First-principles data

| crystal | space group | case | method | anisotropic Migdal–Eliashberg critical temperature Tc (r²SCAN, SOC-corrected where applicable) [K] |
|---|---|---|---|---|
| monoclinic intermetallic Rb3Ag | C2/m | spin-orbit: if heavy | anisotropic Eliashberg theory in r²SCAN | 0.0 |